[r²SCAN+rVV10] slab of Pca2_1 Hf0.5Zr0.5O2(111) in contact on both sides with the (111) surface of short-circuited platinum electrodes, 6 cation planes thick, ordered alloy, fcc Pt strained to fit the film, abrupt single-domain model, polarization counted from cubic fluorite, with 1/2 H added for each outermost cation at its top interface, polarized toward the top interface (remark: not checked against measurements; an electrode reconstructed): out-of-plane electric field in the film (negative if it opposes the polarization) = -1.6 MV/cm